Formula & Symmetry & System & Functional & Remark & Result \\
\hline
TaMo3C2N2 & P-6m2 & (11-20) surface, 5.8 Å film & optB88-vdW & - & WF 4.33 eV \\
CdGaSbTe & R3m & - & PET-OMAD-S (machine-learned potential) & - & C44 18.29 GPa; Hill-averaged Poisson ratio 0.284; isotropic aggregate V_P 3.473 km s⁻¹; shear sound speed (polycrystalline) 1.906 km s⁻¹; Debye temperature from elastic wave velocities 200.9 K \\
YZrB4 & P6/mmm & (11-20) surface, 6.4 Å film & r2SCAN meta-GGA & - & surface energy 2.89 J/m2 \\
CaIn2Te3S & C2 & - & r2SCAN meta-GGA & doubtful & conduction-band effective mass 0.30 mₑ \\